DFT results

CdBeSSe (P3m1) was studied in PBE, where its hole eff. mass (directional harmonic avg.) equals 0.366 m0, its arithmetic mean of the Voigt and Reuss shear moduli equals 22.94 GPa, its E<sub>Hill</sub> equals 60.65 GPa, its elastic tensor component C<sub>11</sub> equals 74.70 GPa and its elastic tensor component C<sub>12</sub> equals 41.23 GPa. Within vdW-DF-C09, Hf<sub>2</sub>ZrSSe<sub>5</sub> (P3m1) is found to have a hole eff. mass (directional harmonic avg.) of 0.300 m0. Within r2SCAN+D3(BJ), Sn<sub>7</sub>ZnO<sub>8</sub> (Pmm2) is found to have a hole eff. mass (directional harmonic avg.) of 2.320 m0. Within GLLB-SC, ScGe<sub>2</sub>SbSe<sub>5</sub> (P3m1) is found to have a hole eff. mass (directional harmonic avg.) of 0.553 m0. Within r²SCAN, FeOCl-type ZrNBr (using the ZrNI cell parameters) is found to have a hole eff. mass (directional harmonic avg.) of 0.890 m0. NaLaHf<sub>2</sub>O<sub>6</sub> (P4/mmm) was studied in PBE (remark: doubtful), where its hole eff. mass (directional harmonic avg.) equals 1.642 m0. Within PBEsol, La<sub>2</sub>Si<sub>2</sub>O<sub>7</sub> (Fd-3m) (remark: doubtful) is found to have a hole eff. mass (directional harmonic avg.) of 0.797 m0. Within r2SCAN+D3(BJ)-ATM, La<sub>2</sub>GeSiO<sub>7</sub> (Cm) (using the In<sub>2</sub>GeSiO<sub>7</sub> cell parameters) (remark: doubtful) is found to have a hole eff. mass (directional harmonic avg.) of 2.450 m0. Within r²SCAN, ordered Cd<sub>0.5</sub>Zn<sub>0.5</sub>S<sub>0.75</sub>Se<sub>0.25</sub> (R3m) (-1.5% [0001] uniaxial strain) is found to have a hole eff. mass (directional harmonic avg.) of 0.440 m0, an E<sub>strain</sub> of 1.657 meV/atom and a σ<sub>uniaxial</sub> (tensile > 0) of -1.409 GPa. ordered SnS<sub>0.5</sub>Se<sub>1.5</sub> (P2/m) ((001) in-plane biaxial strain of +2.4%) was studied in optB88-vdW (remark: doubtful: the gap is so narrow that the bands may be inverted), where its hole eff. mass (directional harmonic avg.) equals 0.467 m0. Ge2SbScTe5 (P3m1) was studied in LDA, where its hole eff. mass (directional harmonic avg.) equals 0.134 m0. Within r²SCAN, Sr2PbSnO6 (I4/m) (remark: doubtful) is found to have a hole eff. mass (directional harmonic avg.) of 2.349 m0.